Relaxed structures from a DFT study of interstitial O near the interface of SiO2 on Si0.75Ge0.25(001) strained to Si

They can include metastable forms and reference structures, such as a clean host or a free molecule. Learned potentials proposed many of the starting structures, and made any amorphous part.

A periodic cell (Ge20H6O70Si113, charge +1, net moment 1 μB), relaxed in r2SCAN:
209
Lattice="10.8886 0 0 0 10.8886 0 0.5327 0.1803 30.2467" pbc="T T T"
O 2.823 8.198 0.174
O 8.341 2.715 0.273
Si 4.386 4.104 0.648
Si 1.668 7.105 0.61
Si 3.944 9.321 0.638
Si 1.278 1.25 0.692
Si 9.144 9.086 0.741
Si 7.257 1.575 0.77
Si 7.452 7.365 0.757
Si 9.463 3.768 0.869
Si 2.811 5.412 1.867
Si 5.588 8.197 1.947
Si 2.831 0.042 1.977
Si 8.324 5.522 1.976
Si 0.096 8.204 1.979
Si 5.679 2.768 2.064
Si 8.299 10.843 2.092
Si 0.066 2.58 2.191
Si 4.217 1.403 3.327
Si 1.501 4.064 3.321
Si 4.206 6.777 3.257
Si 1.472 9.558 3.34
Si 6.998 4.153 3.393
Si 9.702 6.806 3.378
Si 6.856 9.551 3.401
Si 9.615 1.268 3.517
Si 2.88 2.762 4.718
Ge 5.538 5.455 4.747
Si 2.873 8.174 4.658
Si 8.3 8.191 4.714
Si 8.312 2.757 4.78
Ge 0.141 5.409 4.763
Ge 0.128 10.817 4.85
Ge 5.514 10.912 4.789
Ge 1.518 1.399 6.144
Si 4.196 4.086 6.148
Ge 1.536 6.835 6.122
Ge 6.944 6.847 6.137
Si 4.157 9.505 6.131
Ge 6.931 1.413 6.168
Si 9.662 4.063 6.171
Si 9.611 9.48 6.189
Si 5.552 2.767 7.549
Si 8.304 5.438 7.516
Si 2.873 5.454 7.541
Si 5.544 8.201 7.527
Si 11.01 8.158 7.532
Si 2.847 10.879 7.529
Si 8.295 10.895 7.547
Si 11.016 2.732 7.558
Si 4.184 1.391 8.856
Si 9.639 1.381 8.91
Si 1.516 4.077 8.882
Si 6.949 4.1 8.889
Si 4.206 6.841 8.901
Si 9.651 6.798 8.868
Si 1.479 9.525 8.878
Si 6.916 9.544 8.883
Si 8.297 8.173 10.211
Si 2.883 2.748 10.265
Si 8.301 2.766 10.286
Ge 11.004 5.414 10.262
Ge 5.574 5.453 10.292
Si 2.851 8.212 10.272
Ge 5.524 10.921 10.26
Ge 11.001 10.875 10.295
Si 9.597 9.486 11.629
Ge 1.536 1.388 11.674
Ge 6.883 1.442 11.673
Si 4.213 4.08 11.682
Si 9.662 4.078 11.695
Ge 1.508 6.804 11.654
Ge 6.979 6.85 11.685
Si 4.161 9.586 11.67
Si 8.224 10.858 12.949
Si 10.942 8.119 12.996
Si 5.557 8.259 12.985
Si 11.047 2.738 13.052
Si 5.53 2.79 13.15
Si 2.893 5.441 13.053
Si 8.341 5.451 13.085
Si 2.861 10.924 13.135
Si 9.608 1.301 14.227
Si 4.25 6.898 14.326
Si 1.421 9.448 14.303
Si 1.551 4.079 14.422
Si 6.874 9.589 14.385
Si 6.981 4.138 14.467
Si 9.657 6.819 14.483
Si 4.179 1.442 14.563
Si 10.898 10.772 15.577
Si 8.384 2.667 15.675
Si 2.816 8.176 15.676
Si 8.284 8.293 15.722
Ge 11.084 5.433 15.84
Ge 5.735 5.725 15.768
Ge 5.585 10.95 15.908
Si 3.022 2.989 15.968
O 1.068 0.927 16.268
Si 10.069 3.621 16.985
Si 4.215 4.62 17.097
Si 1.831 6.611 17.115
Si 3.964 9.626 17.077
Si 9.414 9.791 17.089
Si 7.308 1.21 17.15
Ge 6.9 7.226 17.3
Si 0.804 2.005 17.456
O 2.309 2.633 17.458
O 3.038 5.636 17.639
O 8.371 10.943 17.641
H 3.019 10.545 17.77
H 9.584 3.961 18.334
O 6.851 2.104 18.433
O 5.036 4.038 18.371
O 1.152 7.301 18.418
O 9.983 8.983 18.393
Si 5.34 8.555 18.585
O 11.202 1.172 18.752
O 9.654 6.392 19.022
Si 6.346 3.478 19.134
Si 8.037 6.138 19.064
Si 10.644 7.689 19.13
O 7.537 4.592 19.188
O 5.967 9.835 19.415
O 4.72 7.527 19.705
Si 10.956 1.207 20.354
O 7.519 7.026 20.377
O 5.892 3.121 20.625
O 10.996 8.114 20.646
O 9.373 1.186 20.741
O 0.747 2.57 20.854
Si 5.685 10.383 20.924
O 4.69 0.767 20.971
O 0.717 10.733 20.965
O 3.316 2.952 21.249
Si 4.616 7.629 21.329
Si 4.768 2.312 21.462
O 8.157 6.306 21.511
O 7.07 10.905 21.539
O 1.648 4.945 21.605
Si 10.923 9.409 21.618
O 3.094 7.249 21.73
O 5.011 9.152 21.747
Si 1.831 3.326 21.776
Si 8.614 0.268 21.855
O 9.359 9.724 21.898
O 5.58 6.595 22.112
Si 2.364 6.054 22.541
Si 6.991 6.089 22.68
O 5.26 2.44 23.001
O 0.763 9.105 23.021
O 6.972 4.519 23.065
O 8.723 0.993 23.29
O 1.538 2.804 23.274
O 3.506 5.239 23.355
O 1.337 6.645 23.637
Si 6.17 3.403 23.932
H 1.925 3.249 24.034
O 7.413 6.963 23.974
Si 0.597 7.978 24.166
O 9.93 7.642 24.388
Si 8.105 1.161 24.765
O 7.162 2.473 24.798
Si 3.893 5.085 24.904
O 5.236 4.207 24.979
Si 8.561 7.194 25.089
O 7.266 10.709 25.162
O 2.654 4.251 25.543
O 4.101 6.536 25.569
O 1.226 8.491 25.555
O 9.334 1.412 25.787
O 8.783 5.774 25.847
H 2.709 10.515 25.931
O 5.517 8.782 25.981
O 8.079 8.359 26.117
Si 6.948 9.522 26.221
O 0.734 2.69 26.421
Si 2.086 9.372 26.607
Si 4.566 7.646 26.652
Si 10.148 2.212 26.917
Si 2.004 3.579 26.856
O 3.249 8.398 27.225
O 9.344 3.57 27.32
Si 8.969 5.15 27.32
O 3.109 2.637 27.56
O 5.273 4.174 27.692
O 6.933 10.214 27.691
O 5.387 6.846 27.813
O 1.105 9.933 27.776
O 1.622 4.786 27.852
O 5.354 1.467 27.992
O 10.158 6.008 28.042
O 10.363 1.166 28.144
O 7.589 5.347 28.129
Si 4.546 2.838 28.261
Si 6.006 5.458 28.372
Si 6.145 0.262 28.736
Si 0.594 5.53 28.837
Si 11.037 10.73 28.801
O 9.922 9.712 29.411
O 1.396 6.753 29.528
H 7.696 7.32 29.57
O 5.099 10.22 29.556
O 7.211 0.968 29.719
H 2.306 2.37 29.932
O 4.379 3.127 29.855
O 10.986 4.455 29.93
O 5.745 5.377 29.981
O 0.97 0.281 30.127

A periodic cell (Ge20H6O70Si113), relaxed in r2SCAN:
209
Lattice="10.8886 0 0 0 10.8886 0 0.5327 0.1803 30.2467" pbc="T T T"
O 2.842 8.209 0.185
O 8.37 2.725 0.271
Si 4.389 4.14 0.646
Si 1.686 7.116 0.619
Si 3.958 9.337 0.642
Si 1.289 1.26 0.703
Si 7.467 7.378 0.744
Si 9.153 9.111 0.724
Si 7.267 1.602 0.764
Si 9.503 3.773 0.859
Si 2.818 5.426 1.884
Si 5.602 8.202 1.943
Si 2.838 0.045 1.985
Si 8.347 5.53 1.955
Si 0.102 8.22 1.969
Si 5.69 2.795 2.055
Si 8.299 10.856 2.084
Si 0.077 2.583 2.206
Si 4.23 1.415 3.319
Si 1.511 4.068 3.331
Si 4.22 6.785 3.264
Si 1.48 9.559 3.345
Si 7.017 4.164 3.387
Si 9.713 6.814 3.369
Si 6.867 9.554 3.399
Si 9.619 1.267 3.522
Si 2.89 2.76 4.718
Ge 5.551 5.454 4.746
Si 2.878 8.174 4.661
Si 8.306 8.189 4.71
Si 8.316 2.756 4.779
Ge 0.142 5.411 4.761
Ge 5.517 10.912 4.782
Ge 0.13 10.813 4.852
Ge 1.526 1.394 6.144
Si 4.205 4.08 6.149
Ge 1.54 6.828 6.124
Ge 6.953 6.844 6.141
Si 4.163 9.504 6.133
Ge 6.935 1.406 6.167
Si 9.667 4.059 6.173
Si 9.616 9.471 6.19
Si 5.552 2.752 7.549
Si 2.874 5.44 7.539
Si 8.306 5.428 7.52
Si 11.007 8.143 7.534
Si 5.547 8.194 7.527
Si 2.849 10.87 7.532
Si 8.294 10.881 7.545
Si 11.019 2.721 7.556
Si 4.184 1.379 8.865
Si 9.639 1.365 8.906
Si 1.516 4.063 8.887
Si 6.95 4.08 8.888
Si 4.206 6.826 8.898
Si 9.649 6.786 8.878
Si 1.478 9.509 8.876
Si 6.917 9.531 8.89
Si 8.29 8.155 10.225
Si 2.879 2.729 10.275
Si 8.297 2.738 10.286
Ge 5.57 5.43 10.283
Ge 10.998 5.392 10.266
Si 2.845 8.19 10.267
Ge 5.523 10.904 10.27
Ge 10.993 10.85 10.289
Si 9.594 9.469 11.641
Ge 1.523 1.358 11.672
Ge 6.887 1.415 11.692
Si 4.219 4.061 11.686
Si 9.649 4.052 11.694
Ge 1.505 6.782 11.655
Ge 6.966 6.818 11.689
Si 4.153 9.559 11.666
Si 11.022 2.7 13.047
Si 10.934 8.089 13.001
Si 5.534 8.217 12.988
Si 8.22 10.824 12.981
Si 2.894 5.419 13.053
Si 8.323 5.414 13.092
Si 2.847 10.887 13.13
Si 5.537 2.774 13.161
Si 9.586 1.291 14.264
Si 1.408 9.417 14.31
Si 1.54 4.04 14.386
Si 4.221 6.881 14.355
Si 6.863 9.519 14.391
Si 4.175 1.404 14.539
Si 6.963 4.131 14.51
Si 9.638 6.783 14.48
Si 10.881 10.732 15.584
Si 8.363 2.653 15.736
Si 2.782 8.15 15.722
Ge 11.079 5.387 15.798
Ge 5.73 5.75 15.813
Si 8.251 8.209 15.76
Si 3.018 2.961 15.919
Ge 5.562 10.886 15.877
O 1.076 0.853 16.284
Si 10.102 3.593 16.994
Si 7.268 1.121 17.133
Si 4.182 4.594 17.062
Si 1.775 6.554 17.13
Si 3.954 9.602 17.103
Si 9.399 9.724 17.081
Si 0.826 1.968 17.44
O 2.331 2.593 17.414
Ge 6.898 7.186 17.422
O 2.997 5.585 17.632
O 8.352 10.877 17.616
H 3.021 10.55 17.771
O 4.988 3.929 18.297
O 6.714 1.926 18.423
H 9.789 3.99 18.376
O 1.03 7.153 18.432
O 9.962 8.929 18.385
Si 5.354 8.585 18.643
O 0.333 1.184 18.759
O 7.594 4.386 18.786
Si 6.333 3.389 19.018
Si 7.928 5.943 19.225
O 9.5 6.413 19.179
Si 10.569 7.642 19.185
O 5.974 9.908 19.407
O 4.773 7.593 19.795
Si 10.98 1.269 20.366
O 5.955 3.207 20.555
O 7.235 6.144 20.633
O 11.044 8.167 20.628
O 9.393 1.285 20.739
O 0.793 2.64 20.816
O 4.691 0.916 20.896
Si 5.664 10.519 20.897
O 0.718 10.793 20.988
O 3.357 3.113 21.157
Si 4.799 2.456 21.404
Si 4.649 7.763 21.43
O 7.059 0.145 21.506
O 1.654 5.047 21.582
Si 10.902 9.453 21.601
Si 1.872 3.431 21.723
O 4.926 9.346 21.729
Si 8.615 0.335 21.819
O 3.113 7.353 21.774
O 9.326 9.776 21.779
O 8.702 6.719 22.111
O 5.657 6.903 22.304
Si 2.367 6.144 22.543
Si 7.189 6.271 22.495
O 5.276 2.595 22.939
O 7.007 4.657 22.886
O 0.699 9.166 23.025
O 1.624 2.868 23.216
O 8.77 0.978 23.287
O 3.503 5.301 23.338
O 1.327 6.712 23.639
Si 6.253 3.582 23.801
H 2.042 3.297 23.969
O 7.353 6.953 24.077
Si 0.576 8.037 24.174
O 9.932 7.723 24.483
Si 8.103 1.245 24.727
O 7.222 2.594 24.658
O 5.337 4.341 24.913
Si 3.956 5.152 24.869
Si 8.532 7.239 25.104
O 7.239 10.819 25.175
O 2.756 4.258 25.532
O 1.275 8.572 25.528
O 4.082 6.597 25.569
O 9.315 1.495 25.777
O 8.831 5.849 25.917
O 5.509 8.86 25.974
H 2.741 10.591 25.976
O 8.074 8.436 26.137
Si 6.947 9.593 26.203
O 0.746 2.74 26.367
Si 4.58 7.703 26.632
Si 2.114 9.425 26.607
Si 2.014 3.631 26.812
Si 10.165 2.269 26.893
O 3.269 8.45 27.237
O 9.389 3.623 27.356
Si 8.972 5.196 27.363
O 3.064 2.685 27.601
O 5.232 4.216 27.686
O 6.923 10.271 27.688
O 1.578 4.855 27.771
O 5.406 6.892 27.791
O 1.121 9.957 27.785
O 5.322 1.506 28.001
O 10.395 1.206 28.112
O 7.57 5.335 28.152
O 10.116 6.045 28.173
Si 4.517 2.879 28.264
Si 5.988 5.494 28.356
Si 6.133 0.306 28.731
Si 0.604 5.542 28.846
Si 11.046 10.77 28.785
O 9.922 9.759 29.402
O 1.433 6.746 29.541
H 7.699 7.334 29.56
O 5.105 10.258 29.573
O 7.201 1.019 29.712
O 4.379 3.16 29.865
O 11.07 4.428 29.942
H 2.337 2.388 29.965
O 5.712 5.427 29.97
O 0.964 0.317 30.126

A periodic cell (Ge20H6O70Si113, charge -1, net moment 1 μB), relaxed in r2SCAN:
209
Lattice="10.8886 0 0 0 10.8886 0 0.5327 0.1803 30.2467" pbc="T T T"
O 2.786 8.238 0.175
O 8.297 2.76 0.28
Si 1.624 7.151 0.608
Si 3.923 9.358 0.614
Si 1.266 1.301 0.704
Si 4.406 4.154 0.716
Si 7.447 7.416 0.749
Si 9.126 9.156 0.744
Si 7.21 1.63 0.802
Si 9.43 3.824 0.831
Si 2.8 5.473 1.864
Si 5.57 8.238 1.928
Si 2.819 0.074 1.971
Si 8.312 5.567 1.969
Si 0.075 8.254 1.981
Si 5.667 2.805 2.128
Si 8.271 10.894 2.099
Si 10.922 2.639 2.168
Si 1.493 4.098 3.312
Si 4.197 6.824 3.265
Si 1.462 9.593 3.348
Si 4.198 1.419 3.351
Si 6.999 4.201 3.421
Si 9.691 6.838 3.379
Si 6.841 9.577 3.402
Si 9.601 1.315 3.518
Si 2.859 2.786 4.714
Si 2.861 8.208 4.659
Si 8.284 8.214 4.708
Ge 5.498 0.034 4.797
Si 8.305 2.788 4.787
Ge 0.13 5.433 4.755
Ge 5.521 5.488 4.752
Ge 0.111 10.855 4.84
Ge 1.53 6.852 6.122
Ge 6.938 6.868 6.15
Ge 1.51 1.419 6.154
Ge 6.924 1.428 6.171
Si 4.183 4.101 6.152
Si 9.661 4.082 6.183
Si 4.148 9.519 6.151
Si 9.601 9.499 6.183
Si 5.537 2.771 7.541
Si 8.294 5.448 7.517
Si 2.86 5.462 7.535
Si 5.536 8.21 7.534
Si 10.994 8.168 7.52
Si 2.835 10.892 7.531
Si 8.284 10.9 7.541
Si 11.008 2.742 7.56
Si 4.18 1.393 8.868
Si 9.632 1.377 8.91
Si 1.51 4.08 8.891
Si 6.943 4.092 8.887
Si 4.199 6.836 8.905
Si 9.645 6.804 8.875
Si 1.469 9.523 8.877
Si 6.913 9.547 8.894
Si 8.29 8.169 10.218
Si 2.875 2.744 10.268
Si 8.289 2.75 10.278
Ge 5.565 5.436 10.281
Ge 10.993 5.41 10.261
Si 2.84 8.204 10.259
Ge 5.519 10.918 10.265
Ge 10.986 10.861 10.287
Si 9.595 9.473 11.644
Ge 1.526 1.366 11.67
Ge 6.893 1.416 11.695
Si 4.219 4.062 11.69
Si 9.648 4.059 11.687
Ge 1.509 6.792 11.657
Ge 6.971 6.823 11.683
Si 4.158 9.563 11.665
Si 11.025 2.71 13.032
Si 2.902 5.428 13.049
Si 10.938 8.096 12.998
Si 5.542 8.222 12.973
Si 8.225 10.825 12.983
Si 8.326 5.416 13.082
Si 2.851 10.892 13.118
Si 5.535 2.769 13.156
Si 9.606 1.286 14.259
Si 1.422 9.419 14.309
Si 1.546 4.045 14.378
Si 4.254 6.877 14.354
Si 6.869 9.511 14.394
Si 4.182 1.391 14.544
Si 6.974 4.119 14.497
Si 9.648 6.779 14.474
Si 10.899 10.732 15.581
Si 8.362 2.637 15.716
Si 2.807 8.147 15.702
Ge 11.086 5.388 15.797
Ge 5.752 5.726 15.812
Si 8.26 8.196 15.753
Si 3.022 2.957 15.899
Ge 5.562 10.868 15.887
O 1.086 0.822 16.337
Si 10.098 3.583 16.967
Si 4.198 4.574 17.047
Si 7.279 1.104 17.125
Si 1.81 6.549 17.1
Si 3.972 9.563 17.131
Si 9.408 9.715 17.055
Si 0.832 1.981 17.442
O 2.333 2.611 17.405
Ge 6.934 7.154 17.436
O 3.024 5.579 17.623
O 8.367 10.865 17.616
H 3.046 10.503 17.822
O 4.984 3.904 18.299
H 9.751 3.954 18.349
O 6.727 1.899 18.431
O 1.102 7.181 18.418
O 9.984 8.916 18.361
Si 5.392 8.532 18.646
O 0.357 1.261 18.802
O 7.561 4.361 18.887
Si 6.304 3.339 19.038
O 9.582 6.364 19.105
Si 10.614 7.628 19.131
Si 8.005 5.909 19.205
O 5.999 9.845 19.441
O 4.888 7.501 19.823
Si 10.957 1.264 20.393
O 5.885 3.126 20.567
O 11.009 8.11 20.617
O 9.364 1.234 20.732
O 7.623 6.095 20.755
O 4.655 0.81 20.911
Si 5.678 10.45 20.925
O 0.723 2.614 20.966
O 0.694 10.758 20.952
O 3.303 3.018 21.166
Si 4.741 2.352 21.417
Si 4.707 7.683 21.441
O 7.047 11.014 21.538
Si 10.889 9.419 21.57
O 1.677 4.996 21.721
Si 8.612 0.288 21.836
Si 1.863 3.372 21.825
O 3.18 7.268 21.774
O 4.997 9.247 21.773
O 9.305 9.713 21.752
Si 7.136 5.965 22.297
O 5.728 6.777 22.3
Si 2.436 6.109 22.63
O 6.92 4.444 22.812
O 5.182 2.472 22.965
O 0.708 9.138 22.973
O 8.281 6.595 23.218
O 8.82 0.927 23.286
O 1.697 2.806 23.324
O 3.594 5.308 23.421
O 1.437 6.757 23.709
Si 6.197 3.406 23.831
H 2.11 3.253 24.071
Si 0.698 8.108 24.217
O 7.201 2.447 24.636
Si 8.629 7.112 24.724
O 10.109 7.741 24.674
Si 8.152 1.13 24.755
O 5.38 4.265 24.936
Si 4.03 5.145 24.966
O 7.513 8.184 25.071
O 7.38 10.7 25.211
O 1.472 8.8 25.43
O 2.795 4.278 25.587
O 9.391 1.517 25.724
O 8.701 5.791 25.7
O 4.236 6.571 25.672
O 5.519 8.893 26.289
Si 7.117 9.419 26.269
H 2.946 10.665 26.267
O 0.74 2.821 26.386
Si 2.189 9.488 26.701
Si 4.592 7.705 26.802
Si 10.156 2.315 26.877
Si 2.007 3.689 26.867
O 8.333 8.644 27.088
Si 8.925 5.247 27.199
O 9.329 3.663 27.257
O 3.19 8.357 27.318
O 6.932 10.463 27.635
O 3.019 2.737 27.678
O 5.213 4.238 27.743
O 1.592 4.935 27.798
O 1.069 9.976 27.778
O 10.116 6.095 27.937
O 7.557 5.409 28.04
O 5.305 6.878 28.015
O 10.385 1.267 28.109
O 5.241 1.546 28.056
Si 4.477 2.917 28.337
Si 6.006 5.491 28.427
Si 6.098 0.335 28.717
Si 0.52 5.621 28.782
Si 11.014 10.814 28.782
O 9.894 9.827 29.431
O 1.303 6.815 29.549
O 5.067 10.241 29.53
H 7.717 7.353 29.56
O 7.085 1.056 29.789
O 10.899 4.514 29.847
O 4.338 3.21 29.932
H 2.306 2.447 29.981
O 0.97 0.357 30.101
O 5.869 5.338 30.05

A periodic cell (Ge20H6O70Si113), relaxed in r2SCAN:
209
Lattice="10.8886 0 0 0 10.8886 0 0.5327 0.1803 30.2467" pbc="T T T"
O 2.782 8.241 0.18
O 8.299 2.759 0.287
Si 1.619 7.153 0.591
Si 3.921 9.362 0.599
Si 1.26 1.299 0.68
Si 4.404 4.149 0.691
Si 7.437 7.413 0.724
Si 9.116 9.155 0.717
Si 7.209 1.631 0.794
Si 9.433 3.828 0.819
Si 2.8 5.472 1.86
Si 5.569 8.237 1.922
Si 2.814 0.078 1.964
Si 8.304 5.572 1.962
Si 0.065 8.258 1.976
Si 5.659 2.806 2.127
Si 8.276 10.89 2.099
Si 0.043 2.644 2.159
Si 4.194 1.419 3.342
Si 1.492 4.102 3.305
Si 4.192 6.827 3.252
Si 1.459 9.596 3.332
Si 6.994 4.203 3.408
Si 9.685 6.842 3.37
Si 6.839 9.576 3.393
Si 9.604 1.323 3.501
Si 2.856 2.787 4.718
Si 2.857 8.21 4.662
Si 8.28 8.214 4.713
Ge 5.496 0.036 4.795
Si 8.302 2.792 4.788
Ge 0.127 5.437 4.753
Ge 5.518 5.496 4.752
Ge 0.11 10.857 4.839
Ge 1.506 1.419 6.15
Si 4.183 4.104 6.144
Ge 1.526 6.852 6.119
Ge 6.935 6.869 6.149
Si 4.147 9.521 6.145
Ge 6.922 1.427 6.165
Si 9.66 4.086 6.178
Si 9.601 9.503 6.179
Si 5.537 2.775 7.545
Si 8.294 5.45 7.524
Si 2.858 5.463 7.54
Si 5.532 8.212 7.541
Si 10.994 8.171 7.526
Si 2.834 10.893 7.537
Si 8.281 10.903 7.547
Si 11.004 2.744 7.566
Si 4.179 1.396 8.868
Si 9.63 1.379 8.912
Si 1.51 4.08 8.892
Si 6.942 4.092 8.889
Si 4.197 6.836 8.906
Si 9.644 6.807 8.876
Si 1.469 9.524 8.879
Si 6.912 9.548 8.895
Si 8.287 8.169 10.227
Si 2.874 2.745 10.278
Si 8.287 2.75 10.288
Ge 5.564 5.438 10.289
Ge 10.994 5.412 10.269
Si 2.838 8.204 10.27
Ge 5.518 10.921 10.272
Ge 10.986 10.864 10.294
Si 9.595 9.474 11.648
Ge 1.526 1.366 11.675
Ge 6.891 1.417 11.701
Si 4.219 4.064 11.694
Si 9.648 4.061 11.692
Ge 1.509 6.792 11.664
Ge 6.971 6.823 11.69
Si 4.158 9.565 11.669
Si 11.024 2.71 13.042
Si 10.938 8.097 13.008
Si 5.542 8.223 12.984
Si 8.223 10.826 12.991
Si 2.902 5.428 13.06
Si 8.327 5.417 13.092
Si 2.851 10.893 13.128
Si 5.535 2.771 13.167
Si 9.604 1.287 14.265
Si 1.425 9.418 14.316
Si 1.547 4.044 14.386
Si 4.254 6.877 14.362
Si 6.87 9.511 14.403
Si 6.975 4.12 14.507
Si 9.649 6.78 14.482
Si 4.183 1.391 14.551
Si 10.9 10.733 15.588
Si 8.364 2.637 15.727
Si 2.808 8.147 15.711
Ge 11.088 5.388 15.806
Ge 5.754 5.729 15.822
Si 8.262 8.197 15.763
Si 3.023 2.957 15.911
Ge 5.563 10.867 15.897
O 1.086 0.834 16.328
Si 10.099 3.585 16.977
Si 7.279 1.104 17.135
Si 4.201 4.575 17.058
Si 1.812 6.55 17.111
Si 3.973 9.563 17.139
Si 9.412 9.716 17.067
O 2.334 2.61 17.411
Ge 6.937 7.156 17.444
Si 0.832 1.98 17.45
O 3.026 5.58 17.627
O 8.368 10.865 17.619
H 3.043 10.505 17.821
O 4.988 3.903 18.304
O 6.727 1.899 18.437
H 9.754 3.959 18.358
O 1.103 7.183 18.423
O 9.987 8.915 18.368
Si 5.394 8.534 18.658
O 0.35 1.248 18.798
O 7.564 4.361 18.883
Si 6.307 3.34 19.048
O 9.584 6.364 19.108
Si 10.616 7.628 19.143
Si 8.009 5.906 19.212
O 5.997 9.852 19.441
O 4.896 7.499 19.829
Si 10.958 1.264 20.395
O 5.89 3.128 20.575
O 11.013 8.111 20.625
O 9.367 1.239 20.738
O 7.618 6.092 20.757
O 4.654 0.814 20.913
O 0.729 2.62 20.946
Si 5.679 10.455 20.93
O 0.696 10.76 20.955
O 3.307 3.027 21.164
Si 4.74 2.355 21.422
Si 4.711 7.685 21.45
O 7.049 0.132 21.537
Si 10.89 9.423 21.576
O 1.676 5.003 21.711
O 9.305 9.715 21.749
Si 8.613 0.29 21.839
Si 1.862 3.379 21.815
O 3.182 7.273 21.775
O 5.003 9.249 21.776
Si 7.138 5.963 22.301
O 5.733 6.778 22.308
Si 2.433 6.113 22.625
O 6.924 4.443 22.817
O 5.179 2.474 22.97
O 0.705 9.145 22.981
O 8.293 6.591 23.213
O 8.817 0.92 23.293
O 1.686 2.812 23.312
O 3.591 5.31 23.416
O 1.434 6.759 23.707
Si 6.197 3.406 23.835
H 2.107 3.252 24.058
Si 0.695 8.108 24.219
O 7.197 2.444 24.644
Si 8.632 7.109 24.722
O 10.107 7.744 24.68
Si 8.148 1.126 24.759
O 5.38 4.27 24.938
Si 4.03 5.15 24.958
O 7.477 8.174 25.011
O 7.377 10.697 25.225
O 1.468 8.792 25.439
O 2.796 4.283 25.584
O 9.386 1.514 25.731
O 8.688 5.785 25.694
O 4.234 6.575 25.669
O 5.512 8.904 26.288
Si 7.115 9.412 26.274
H 2.949 10.663 26.26
O 0.742 2.819 26.384
Si 2.193 9.487 26.697
Si 4.591 7.708 26.795
Si 10.156 2.319 26.872
Si 2.013 3.685 26.856
O 8.292 8.539 26.992
Si 8.924 5.252 27.192
O 9.334 3.669 27.26
O 3.192 8.36 27.326
O 3.027 2.728 27.665
O 5.222 4.236 27.74
O 6.957 10.442 27.654
O 1.604 4.923 27.806
O 1.081 9.982 27.785
O 10.123 6.098 27.924
O 5.258 1.543 28.044
O 5.307 6.879 28.01
O 10.388 1.276 28.114
O 7.566 5.407 28.053
Si 4.486 2.912 28.318
Si 6.011 5.494 28.414
Si 6.106 0.33 28.707
Si 0.523 5.622 28.764
Si 11.011 10.816 28.77
O 9.886 9.822 29.412
O 1.302 6.818 29.539
H 7.704 7.36 29.535
O 5.064 10.245 29.524
O 7.083 1.049 29.795
O 10.898 4.526 29.845
H 2.296 2.432 29.942
O 4.34 3.197 29.92
O 5.866 5.34 30.044
O 0.944 0.347 30.116
